DFT results

- BaSrFeO$_{4}$ (space group Cmcm, no. 63), neutral missing Sr atom (v$_{\mathrm{Sr}}$), 28-atom cell: GGA-PBEsol density of states within about 0.4 eV of the Fermi level 0.196 states/eV per atom, spin polarisation near the Fermi level 2.89 %, net spin moment of the cell 13.47 μB, largest spin moment on one atom 2.544 μB